DFT results

Formula  Space group  System  Theory  Remark  Energy of formation [eV per atom]
Sc₆MgZnO₂  Fm-3m  -  r²SCAN+D3(BJ)  -  -1.46
TiV2Si6  C222  -  r²SCAN  -  -0.48
Ru₄Ir₄Ni  I4/mmm  -  r²SCAN+rVV10  -  0.00
In₅SnAs₃Te  P1  -  PBEsol+D3  doubtful: it includes the strain energy of another functional's geometry  -0.16
Cu2ZnSiTe2Se2  P1  -  PET-OMAD-S (machine-learned potential)  -  -0.24
SrMgPd₂  R-3m  -  BLYP  doubtful: it includes the strain energy of another functional's geometry  -0.76
HfZrH₄S₄  C2/m  -  r²SCAN+D3(BJ)  -  -1.11
Sr2Ca3Zn2  C2/m  -  LDA  -  -0.05
Zn₂HfO₄  Pbam  -  PBEsol  -  -2.33
Ir₅RhAl₆  Cmmm  -  r²SCAN+SOC  -  -1.04
In2TeSe  P-3m1  sheet, 1 layer  rev-vdW-DF2  -  -0.31
Hf₃ZrRe₈  P3m1  -  AM05  doubtful: it includes the strain energy of another functional's geometry  -0.37
Ir₅Pt  P4/mmm  -  HSE06  doubtful: it includes the strain energy of another functional's geometry  0.03
CoPt₂Ge₄  C2/m  -  SevenNet-l3i5 (machine-learned potential)  -  -0.32
Hf₂VN₃  P-3m1  -  r²SCAN+SOC  doubtful: it includes the strain energy of another functional's geometry  -1.61
NbTe5  Cmcm  -  r²SCAN+SOC  doubtful: it includes the strain energy of another functional's geometry  -0.26
SnGe₂ZnO₄  Pm  -  LDA  -  -1.43
Co₂PtAl₃  P4/mmm  -  mBEEF  doubtful: it includes the strain energy of another functional's geometry  -0.83
Hf₅Te₈  C2/m  -  vdW-DF2  doubtful: it includes the strain energy of another functional's geometry  -0.63
V₂RuSi₂  P4/mbm  -  SG4  -  -0.57
YIrPtSi₂  P4/nmm  -  HSE06  doubtful: it includes the strain energy of another functional's geometry  -1.28
Ba5SrS5O  Cm  -  HSE06  -  -2.30
Ca3Ir2Zn3  Cmcm  -  PBEsol  -  -0.33
Sc2InS  R3m  -  vdW-DF3-opt2  -  -1.27